SrCu2SiS4 (space group I-42m, tetragonal)
functional: HSE06 hybrid DFT
single-crystal elastic constant C13: 51.08 GPa
single-crystal elastic constant C33: 51.94 GPa
single-crystal elastic constant C44: 30.19 GPa
Poisson's ratio (Voigt–Reuss–Hill average): 0.334
longitudinal wave velocity of the polycrystalline aggregate: 4.795 km/s
S-wave velocity of the polycrystalline material: 2.393 km/s

K2ThCu2S4 (space group C2/m, monoclinic), under biaxial strain of +1% in the (100) plane
functional: r2SCAN meta-GGA
static ε_r: 11.2